Hf2Be17 in P63/mmc; r2SCAN; reflection dip wavelength λ_dip: 550 nm; reflectance at the local minimum of the reflection spectrum: 49 %